Calculated properties

Calculations on a neutral copper-on-rhodium antisite (Cu_Rh) in CuRh (I4₁/amd) (copper-rich, 32 atoms/cell) with HSE06 (remark: doubtful: it includes the strain energy of another functional's geometry) yield a formation energy E_f of 0.09 eV. With PBEsol, we obtain for a neutral aluminum-on-calcium antisite (Al_Ca) (4-fold site) in AlZnCa₄ (P4/mmm) (24 atoms per supercell, pure elements as reference) a formation energy E_f of -0.02 eV. With SevenNet-0 (machine-learned potential), we obtain for a neutral iron monovacancy (V_Fe) (next to 3 Fe and 9 Pt) in Pt₁₃Fe₃ (Amm2) (iron-rich, 32 atoms/cell) a formation energy E_f of 0.86 eV. Calculations on a neutral sodium monovacancy (V_Na) (site 2 of 2) in PbCdNa₂O₄ (P2/m) (32 atoms per supercell, pure elements as reference) with PET-OMat-S (machine-learned potential) yield a formation energy E_f of 3.24 eV.